KBBr4 [Pmn2_1] by DFT (PBE) → net magnetization 0.00 μ_B/atom
SrPdSn [Pnma] by DFT (PBE) → net magnetization 0.00 μ_B/atom
LiScIr2 [Fm-3m] by r2SCAN meta-GGA → net magnetization 0.00 μ_B/atom
CsMn2AsS [I4mm] by DFT (PBE) → net magnetization 0.00 μ_B/atom
Lu2Mn7O10 [Cmc2_1] by r2SCAN+U (remark: the magnetic order is undecided) → net magnetization 0.26 μ_B/atom
NaMn2CrO6 [C2/c] by DFT (PBEsol) (remark: the magnetic order is undecided) → net magnetization 0.00 μ_B/atom
CsSnBr3 [I4/mcm] by r2SCAN+rVV10 → net magnetization 0.00 μ_B/atom
K2(ClO2)(ClO4) [P21/m] by r2SCAN meta-GGA → net magnetization 0.00 μ_B/atom
YOs4B4 [P4_2/nmc] by r2SCAN meta-GGA → net magnetization 0.00 μ_B/atom
MnPO3 [P-31m] by r2SCAN+U → net magnetization 0.00 μ_B/atom
palmierite-type strontium orthovanadate by r2SCAN+D3 → net magnetization 0.00 μ_B/atom
LiFeAlH6 [F-43m] by r2SCAN meta-GGA → net magnetization 0.00 μ_B/atom
Li2NiSn [F-43m] by r2SCAN meta-GGA → net magnetization 0.00 μ_B/atom
cesium tetrafluoroberyllate (Cs2BeF4) [F-43m] by DFT (PBE) → net magnetization 0.00 μ_B/atom
TlBiF4 [P4/mmm] by r2SCAN meta-GGA → net magnetization 0.00 μ_B/atom
thallium oxychloride (TlOCl) [P4/nmm] by optB86b-vdW → net magnetization 0.00 μ_B/atom
Cs3CoO3(O2) [Ima2] by r2SCAN+U → net magnetization 0.00 μ_B/atom
Hf3Ta2Ge3C [P6_3/mcm] by r2SCAN meta-GGA → net magnetization 0.00 μ_B/atom
Fr2KYCl6 [Fm-3m] by HSE06 hybrid DFT → net magnetization 0.00 μ_B/atom
Ac2NiCoO6 [P-3m1] by r2SCAN+U → net magnetization 0.30 μ_B/atom
LuAg2Si2 [I4/mmm] by r2SCAN meta-GGA → net magnetization 0.00 μ_B/atom
YCoRu3B4 [P2_1/m] by r2SCAN meta-GGA → net magnetization 0.00 μ_B/atom
IrSeBr [Pmn21] by r2SCAN+rVV10 → net magnetization 0.00 μ_B/atom
Cr3GaN [P-4m2] by r2SCAN meta-GGA → net magnetization 0.00 μ_B/atom